Computed values

Q: What does AMSET in r²SCAN with spin-orbit coupling give for Be3Te2Se (space group Cmc21) (temperature: 300, carriers: holes, doping: 19)?
A: The mobility of holes at 300 K by AMSET is 324 cm²/(V s), the Seebeck coefficient with 10¹⁹ holes per cm³ at 300 K by AMSET is 220 μV/K and the peak power factor with holes at 300 K by AMSET is 12.4 μW/(cm K²).